Simulation summary

near-interface V_O–F complex for SiO2 on polar-face 4H-SiC, 0.7 Å into the amorphous SiO2 from interface 2, the C face, (000-1), of 4H-SiC against SiO2
functional: HSE06 hybrid DFT
remark: one site in one model
spin-only total magnetic moment of the supercell, charge state +1: 0.00 Bohr magnetons
minimum bond length at the F atom (F–Si bond), charge state +1: 1.628 Å
IAO charge of the F atom, charge state +1: -0.50 e

interstitial oxygen near the Si(001)/SiO2 interface (model 3), 0.1 Å into the Si from interface 1, bonded to 2 Si at charge 0, bonded to 2 Si at charge -2
functional: HSE06 hybrid DFT
remark: one site in one model; its rebonding leaves an atom further out short of a bond
spin-only total magnetic moment of the supercell, charge state -1: 1 Bohr magnetons
minimum bond length at the O atom (O–Si bond), charge state -1: 1.611 Å
IAO charge of the O atom, charge state -1: -0.92 e
largest atomic Hirshfeld spin population, on Si, charge state -1: 0.52 Bohr magnetons